Calculated properties

With LDA, we obtain for a sheet of CuSe [Pmmn] (3 layers) an electronic density of states near the Fermi level (within about 0.2 eV) of 0.422 states/eV per atom.

With WC, we obtain for a neutral Sb vacancy (next to 1 Al and 3 Ga) in GaAl3AsSb3 [R3m] (32-atom cell) a computed occupied-unoccupied gap of 0.000 eV.

With revPBE+D3(BJ), we obtain for SnSeS [Imma] (remark: doubtful: it includes the strain energy of another functional's geometry) a formation enthalpy of -0.51 eV/atom.

Calculations on a (101)-oriented surface of tetrataenite (NiFe) (d_slab = 6.1 Å) with PBE yield an electronic density of states near the Fermi level (within about 0.2 eV) of 0.875 states/eV per atom, a spin polarization near the Fermi level of -65.34 % and a highest spin magnetic moment among all atomic sites of 2.853 Bohr magnetons.

With WC, we obtain for a (100)-oriented surface of BaPtSi3 [#107] (d_slab = 6.6 Å) (remark: doubtful) an electronic density of states near the Fermi level (within about 0.2 eV) of 0.532 states/eV per atom.

Calculations on a (110)-oriented surface of Li4BaN2 [#141] (d_slab = 4.1 Å) with PBEsol yield a specific surface energy of 1.24 J/m2.

Calculations on a neutral Sb monovacancy in skutterudite CoSb3 (supercell size: 32 atoms, chemical potential limit: Sb-rich) with PBEsol (remark: doubtful: it includes the strain energy of another functional's geometry) yield a defect formation energy of 3.45 eV.

With PBEsol, we obtain for B4N3P [#8] (remark: without LO-TO splitting) a top zone-centre optical mode of 1374 cm^-1.

With r²SCAN, we obtain for a (100) thin film of WO2 (≈10 Å thick, O → Se substitution at the outermost O sites) a workfunction of 4.15 eV.

With SevenNet-0 (machine-learned potential), we obtain for GeSiO4 [#12] a volume per atom of 9.8 A^3/atom.

With PBE+D3(BJ), we obtain for an ultrathin sheet of tetradymite-type Sb2SeTe2 [#166] (3-layer) an ionization potential of 4.63 eV.

With r²SCAN+rVV10, we obtain for tetragonal FeTe [#129] an electronic density of states near the Fermi level (within about 0.4 eV) of 0.637 states/eV per atom, a spin polarization near the Fermi level of 1.77 % and a highest spin magnetic moment among all atomic sites of 2.714 Bohr magnetons. As measured, it has an ordered moment of 2 μB (for Fe, approximate, slightly off-stoichiometric).